Calculated properties

Hf3Zr3PtSb2 (P-62m) | mBEEF | enthalpy of formation -0.83 eV/atom
CdHg4Se2Te3 (C2/m, #12) | PBEsol+D3(BJ) | computed E_gap 0.00 eV
NbGeC2 (P3m1, #156), under biaxial strain of -1% in the (0001) plane | revTPSS | density of states within about 0.4 eV of the Fermi energy 0.327 states/eV per atom
CdSn3Te4 (R-3m, #166) | r2SCAN meta-GGA | average volume per atom 31.2 Å3/atom